First-principles data

compound, symmetry, case, theory, remark, calculated surface bandgap E_g [eV]
cubic antiperovskite Mg3SbN, -, face: (3 1 0), a search for surface states (r2SCAN), -, 0.86
perovskite LuNdO3, -, face: (1 2 1), a search for surface states (r2SCAN), 4f levels left out, 4.02
orthorhombic CuLaSrSe3, Pnma, face: (1 0 1), a search for surface states (r2SCAN), -, 0.61
BaSrTi2O6, P4/mmm, face: (1 1 0), a search for surface states (r2SCAN), the crystal distorts in a learned potential, 2.24
orthorhombic Al2ZnGeN4, Pmn2_1, face: (2 1 0), a search for surface states (r2SCAN), -, 2.07
hexagonal InGaO3, P63/mmc, face: (1 1 0), a search for surface states (r2SCAN+rVV10), -, 1.96
Al3O3(PO4), R3m, "face: (1 1 0), atoms: as cut", a search for surface states (r2SCAN), a learned potential puts a cut that couldn't be used 0.41 J/m² lower, 1.17
triclinic SnZnCu2TeSe3, P1, face: (2 0 3), a search for surface states (r2SCAN+rVV10), "may differ on a face or cut of like energy; a narrow gap among heavy atoms, without spin-orbit coupling", 0.00
orthorhombic CuLaBaSe3, Pnma, face: (0 0 1), a search for surface states (r2SCAN), -, 1.19